First-principles data

1. PtBr2 (C2/m): rev-vdW-DF2 ΔH_f -0.13 eV atom⁻¹; vs measured: PtBr2 (phase not stated): formation enthalpy = -82 kJ/mol (298 K)
2. half-Heusler lithium zinc arsenide (No. 216): r2SCAN meta-GGA ΔH_f -0.63 eV atom⁻¹
3. Li4Mg3V2N6 (No. 12): r²SCAN+rVV10 ΔH_f -1.03 eV atom⁻¹
4. Sr2NiSi3 (No. 191): r2SCAN meta-GGA ΔH_f -0.56 eV atom⁻¹
5. Ba5In4Te4S7 (No. 44): r2SCAN meta-GGA ΔH_f -1.57 eV atom⁻¹
6. PbBiO2F (No. 2): r2SCAN meta-GGA ΔH_f -1.67 eV atom⁻¹
7. Cu2O(SeO4) (No. 12): r²SCAN+rVV10 ΔH_f -0.73 eV atom⁻¹
8. ZrTiAs (I4/mmm): DFT (PBE) ΔH_f -0.99 eV atom⁻¹
9. CdAsO2Cl (No. 1): HSE06+D3 ΔH_f -1.23 eV atom⁻¹
10. Th2MnAl4 (No. 63): DFT (PBE) ΔH_f -0.32 eV atom⁻¹
11. Zr2SiO6 (No. 15): r2SCAN meta-GGA ΔH_f -3.45 eV atom⁻¹
12. CdNi(CN)2 (No. 8): r²SCAN+rVV10 ΔH_f 0.36 eV atom⁻¹